DFT results

Within optB88-vdW//rev-vdW-DF2, dissociation of adsorbed CNH2 into CNH* and H* on Si-terminated t-MoSi2(112) (tetragonal) (remark: the same calculation in rev-vdW-DF2 missed its lab check) is found to have an energy barrier for the surface reaction from the adsorbed initial state of 1.23 eV. H loss from CH3CH2CH3* to give CH3CH2CH2* and H* on Si-terminated C49-TiSi2(021) (a axis shortest, b axis longest) was studied in r2SCAN+rVV10//rev-vdW-DF2 (remark: the same calculation in rev-vdW-DF2 missed its lab check), where its energy barrier for the surface reaction from the adsorbed initial state equals 1.49 eV and its E_TS relative to the gas-phase reactant equals 1.21 eV. the loss of one H atom from adsorbed CH2CO to the Co(0001) surface, leaving CHCO* and H* was studied in rev-vdW-DF2 (remark: this method missed its lab check), where its energy barrier for the surface reaction from the adsorbed initial state equals 0.32 eV and its E_TS relative to the gas-phase reactant equals -1.12 eV. Within r2SCAN+rVV10//rev-vdW-DF2, the reaction Mo((CH3)3CN)2(C2H5)Cl* → Mo((CH3)3CN)2(C2H4)Cl* + H* on Mo(110) (remark: the same calculation in rev-vdW-DF2 missed its lab check; a bond is so stretched that an adsorbate may be little more than its pieces) is found to have an energy barrier for the surface reaction from the adsorbed initial state of 0.48 eV. Within RPBE//rev-vdW-DF2, the loss of one H atom from adsorbed CH3C(C)CHC(CH3)CHO to the Ru(0001) surface, leaving CH3C(C)CHC(CH3)CO* and H* is found to have an energy barrier for the surface reaction from the adsorbed initial state of 0.09 eV. Within RPBE//rev-vdW-DF2, scission of surface-bound Ir(CH2CHCH2)(CH2CHCH) into surface-bound Ir(CH2CHCH2) and CH2CHCH on Ir(111) is found to have an energy barrier for the surface reaction from the adsorbed initial state of 0.30 eV. Within RPBE//rev-vdW-DF2, the reaction AlH(N(CH3)3)* → AlH* + N(CH3)3* on Rh(111) is found to have an energy barrier for the surface reaction from the adsorbed initial state of 1.09 eV. Within optB88-vdW//rev-vdW-DF2, the reaction BH3* → BH2* + H* on Ni(111) (remark: the same calculation in rev-vdW-DF2 missed its lab check) is found to have an energy barrier for the surface reaction from the adsorbed initial state of 0.26 eV and an E_TS relative to the gas-phase reactant of -1.85 eV. Al(CH3CH(CH2)CH3)Cl(ad) dissociation to AlCl(ad) + CH3CH(CH2)CH3(ad) over Al3Ti(110) with Al termination was studied in rev-vdW-DF2 (remark: this method missed its lab check; the top lies below the separated reactants or products), where its energy barrier for the surface reaction from the adsorbed initial state equals 0.40 eV. the reaction CH2CH* → CH2C* + H* on Si-terminated IrSi(011) (axes b < a < c) was studied in r2SCAN+rVV10//rev-vdW-DF2 (remark: the same calculation in rev-vdW-DF2 missed its lab check), where its energy barrier for the surface reaction from the adsorbed initial state equals 1.46 eV. Within RPBE//rev-vdW-DF2, SiICH2CHCH2(a) → SiCH2CHCH2(a) + I(a) on CoSi(100)-Co/Si is found to have an energy barrier for the surface reaction from the adsorbed initial state of 0.42 eV. Ta(NH)I2* → TaI2* + NH* on the N-terminated ε-TaN(10-11) surface was studied in optB88-vdW//rev-vdW-DF2 (remark: the same calculation in rev-vdW-DF2 missed its lab check; the saddle has no imaginary mode on a rigid slab), where its energy barrier for the surface reaction from the adsorbed initial state equals 1.01 eV. Within RPBE//rev-vdW-DF2, the reaction Ru(EtCp)* → Ru* + (EtCp)* on Ru/Si-terminated CsCl-type RuSi(110) is found to have an energy barrier for the surface reaction from the adsorbed initial state of 2.59 eV. the reaction Al(CH3)ClF* → AlClF* + CH3* on Al/Ir-terminated IrAl(110) was studied in rev-vdW-DF2 (remark: this method missed its lab check; an earlier saddle may be higher), where its energy barrier for the surface reaction from the adsorbed initial state equals 0.34 eV and its E_TS relative to the gas-phase reactant equals -1.72 eV. Within RPBE//rev-vdW-DF2, CCN(a) → C2(a) + N(a) on Al3Sc(111)-Al/Sc (remark: the surface itself rearranges) is found to have an energy barrier for the surface reaction from the adsorbed initial state of 1.22 eV. Within RPBE//rev-vdW-DF2, the reaction Ni(iPr-dad)2* → Ni(iPr-dad)* + iPr-dad* on Al/Ni-terminated NiAl(110) (iPr-dad: 1,4-diisopropyl-1,4-diazabutadiene) (remark: DFT didn't follow the whole path; the reactant is unbound in this method, so this means little) is found to have an energy barrier for the surface reaction from the adsorbed initial state of 1.24 eV. Within RPBE//rev-vdW-DF2, the decomposition AlBr2* → AlBr* + Br* over Al-terminated γ-TiAl(110) is found to have an energy barrier for the surface reaction from the adsorbed initial state of 0.29 eV. the reaction cyclo[CH(CH2CH3)CH2CH2CH2CH2]* → cyclo[C(CH2CH3)CH2CH2CH2CH2]* + H* on Si-terminated CoSi2(111) was studied in r2SCAN+rVV10//rev-vdW-DF2 (remark: the same calculation in rev-vdW-DF2 missed its lab check), where its energy barrier for the surface reaction from the adsorbed initial state equals 1.11 eV and its E_TS relative to the gas-phase reactant equals 0.56 eV. the decomposition of adsorbed Ru(CH3NC(CH3)NCH2) to an adsorbed Ru atom and adsorbed CH3NC(CH3)NCH2 on the Al-terminated (100) surface of RuAl was studied in r2SCAN+rVV10//rev-vdW-DF2 (remark: the same calculation in rev-vdW-DF2 missed its lab check), where its energy barrier for the surface reaction from the adsorbed initial state equals 1.60 eV. Within optB88-vdW//rev-vdW-DF2, scission of surface-bound Si(CH3)2(OH) into surface-bound Si(CH3)(OH) and CH3 on W(110) (remark: the same calculation in rev-vdW-DF2 missed its lab check) is found to have an energy barrier for the surface reaction from the adsorbed initial state of 0.60 eV.